Calculations on Cr3Fe5 in Cmmm, orthorhombic with r2SCAN meta-GGA (remark: doubtful) yield a net moment of 0.77 μB/atom.
Calculations on Mn3Pt7 in C2/m (-3% uniaxial strain along [010]) with N12 yield a net moment of 1.26 μB/atom.
Calculations on Rh2CoIn in I4/mmm, tetragonal with DFT (PBEsol) yield a net moment of 0.65 μB/atom.
With BEEF-vdW, we obtain for BaSrMnZn2As2O2 in I4mm, tetragonal ((001) in-plane biaxial strain of +1%, no out-of-plane cell relaxation) a net moment of 0.54 μB/atom.
Calculations on VPtSSe3 in P3m1, trigonal with rVV10 yield a net moment of 0.20 μB/atom.
With rev-vdW-DF2, we obtain for CoCl2 in Fm-3m, cubic (remark: not the ground state) a net moment of 1.00 μB/atom.
With DFT (PBEsol), we obtain for CrAu3 in I4/mmm, tetragonal a net moment of 1.03 μB/atom.
With rMS-RPBEl, we obtain for NpCuPO in P4/nmm, tetragonal a net moment of 0.76 μB/atom.
Calculations on Co3Ag4Cu in P2/m, monoclinic with MS1 yield a net moment of 0.77 μB/atom.
Calculations on Ge2MnTe4 in R-3m, rhombohedral (+1.5% (0001) biaxial strain) with rev-vdW-DF2 yield a net moment of 0.45 μB/atom.
Calculations on CuCo4 in I4/m with BEEF-vdW yield a net moment of 1.29 μB/atom.
Calculations on Rh2Co3 in I4/mmm, tetragonal with r2SCAN meta-GGA yield a net moment of 1.52 μB/atom.
Calculations on Ni5PtAl2 in I4/mmm, tetragonal with r2SCAN meta-GGA yield a net moment of 0.23 μB/atom.
With BEEF-vdW, we obtain for Fe2Ni in Immm, orthorhombic (+1% (010) biaxial strain) a net moment of 1.95 μB/atom.
With r2SCAN meta-GGA, we obtain for W2Ir3Co3 in Pm, monoclinic a net moment of 0.41 μB/atom.
With HSE06 hybrid DFT, we obtain for PbCa2CuSi2O8 in P-3m1, trigonal a net moment of 0.07 μB/atom.